Simulation summary

| compound | system | functional | remark | absolute IR intensity A per cell (E-field perpendicular to the surface) [km/mol] |
|---|---|---|---|---|
| α-cristobalite SiO2(101) surface with 4.9 single silanol groups per nm² | band of the bend of OH bonded to Hf and Si (mixed with the Si-O stretch of OH bonded to Si; bend of OH bonded to Si; the higher in wavenumber of 2 such; 2 modes per cell) at the reacting site before the step Hf-O-H* + HfCl4 → Hf-O-HfCl3* + HCl (earlier: HfCl4 binds at O-H and loses Cl as HCl, then H2O replaces the grafted group's Cl with OH, releasing HCl (three times)), cell area 1.6 nm² | r2SCAN+rVV10 | not checked against measurements | 34 |